Calculated properties

| compound | space group | case | method | volume [Å³ per atom] |
|---|---|---|---|---|
| Rh7Ag | Fm-3m | -2.4% biaxial strain in the (001) plane | DFT (PBEsol) | 13.6 |